DFT results

Within MVS, gold (Au) (space group Fm-3m, No. 225) (under biaxial strain of +1.5% in the (111) plane, other dimensions fixed) is found to have a density of states within about 0.2 eV of the Fermi level of 0.263 states/eV per atom and a mean Fermi velocity of 14.71 10⁵ m/s.

Sr2Cu2O5 (space group Pbam) was studied in r2SCAN+D3(BJ), where its volume equals 12.1 Å³ per atom.

Mg2La2Sb2O (space group I4/mmm, No. 139) was studied in MACE-MPA-0 (machine-learned potential) (remark: without LO-TO splitting), where its highest zone-center phonon equals 260 cm⁻¹.

Within r²SCAN, GdCdAsO (space group P4/nmm, No. 129) ((001) plane strained biaxially by -2.4%) is found to have a calculated band gap of 1.29 eV.

Within r2SCAN+rVV10, Ag2WBr6 (space group R-3, No. 148) ((0001) plane strained biaxially by -0.75%) (remark: doubtful: two programs disagree under rev-vdW-DF2) is found to have a longest distance from Br to its first shell of neighbours of 3.077 Å.

Within HSE06, Pb2Sn2SeS3 (space group Cmmm) is found to have a calculated band gap of 0.00 eV.

Within HSE06, Fe3Pt2Pd5 (space group P4/mmm, No. 123) is found to have a magnetic moment of 1.18 μB per atom.

copper(I) dicyanamide (CuC2N3) (space group Pnma, No. 62) was studied in r²SCAN, where its longest distance from C to its first shell of neighbours equals 1.281 Å.

Ba4O2TeSe (space group Amm2, No. 38) was studied in GGA-PBEsol, where its volume equals 30.7 Å³ per atom.

Hf2TiSSe5 (space group P3m1, No. 156) ((0001) plane strained biaxially by +0.5%) was studied in LDA, where its density of states within about 0.2 eV of the Fermi level equals 0.115 states/eV per atom.

Within PET-OMat-S (machine-learned potential), TiPd2Ag4 (space group C2/m, No. 12) (under uniaxial strain of -1% in the [010] direction) is found to have a volume of 16.7 Å³ per atom.

Within LDA, NpC6 (space group P4/mmm) (remark: not the ground state) is found to have a magnetic moment of 0.00 μB per atom.

Within GGA-PBEsol, Mg2CdZn2Se5 (space group I-4m2, No. 119) (under uniaxial strain of +2.4% in the [100] direction) is found to have a volume of 25.2 Å³ per atom.

PtNO2F6 (space group Cmmm, No. 65) (under uniaxial strain of -0.8% in the [010] direction) was studied in rev-vdW-DF2, where its density of states within about 0.2 eV of the Fermi level equals 0.707 states/eV per atom, its spin polarisation near the Fermi level equals -71.46 %, its largest spin moment on one atom equals 0.454 μB, its energy relative to the unstrained cell equals 0.187 meV/atom and its uniaxial stress, positive in tension equals -0.288 GPa.

HfCu4Zn (space group F-43m, No. 216) (under uniaxial strain of -0.5% in the [110] direction) was studied in r²SCAN, where its density of states within about 0.2 eV of the Fermi level equals 0.170 states/eV per atom, its energy relative to the unstrained cell equals 0.223 meV/atom and its uniaxial stress, positive in tension equals -0.975 GPa.

Ta2Cd (space group I4/mmm, No. 139) was studied in SOGGA, where its volume equals 18.3 Å³ per atom.

Within HSE06, Sr4PSbICl (space group P-1, No. 2) (ordered P2/m structure) is found to have a calculated band gap of 1.74 eV.

IrSn (space group R-3m) was studied in HSE06, where its density of states within about 0.2 eV of the Fermi level equals 0.340 states/eV per atom, its mean Fermi velocity equals 8.279 10⁵ m/s and its energy relative to the P63/mmc structure equals 325.9 meV/atom.

Cd4SSe3 (space group Pmm2) was studied in r2SCANh, where its calculated smallest direct gap equals 1.652 eV.

Within RPA@r2SCAN, ScPt2Ga (space group P4/mmm, No. 123) (remark: doubtful: it includes the strain energy of another functional's geometry) is found to have a formation energy of -0.98 eV per atom.

TiSn2S6 (space group P-31m, No. 162) was studied in HSE06 (remark: doubtful: it includes the strain energy of another functional's geometry), where its formation energy equals -0.68 eV per atom.

Within vdW-DF3-opt1, Y3NiZn2Al3 (space group P-62m) is found to have a density of states within about 0.2 eV of the Fermi level of 0.704 states/eV per atom.

Within r²SCAN, Ba2LaTaO6 (space group P2_1/c, No. 14) ((010) plane strained biaxially by +2.4%) is found to have an energy relative to the unstrained cell of 12.05 meV/atom and a mean in-plane stress, positive in tension of 4.937 GPa.

K2HfCu2S4 (space group C2/m, No. 12) was studied in PET-OMat-S (machine-learned potential), where its lowest optical phonon at the zone centre (negative if imaginary) equals 57.83 cm⁻¹.